DFT results

DFT-PBEsol run on (101) surface of α-cristobalite SiO2 with 4.9 Q³ silanols/nm², band of the bend of OH bonded to Si (mixed with the Si-O stretch of OH bonded to Si; the higher in wavenumber of 2 such; 2 modes per cell) at the reacting site after the step Zn-O-H* + HfCl4 → Zn-O-HfCl3* + HCl (earlier: ZnMe2 binds at O-H and loses Me as CH4, then H2O replaces the grafted group's Me with OH, releasing CH4), cell area 1.6 nm² (remark: not checked against measurements; the product may have lower forms; rough, from few k-points) finished: infrared intensity (per cell, summed over both in-plane directions) = 520 km/mol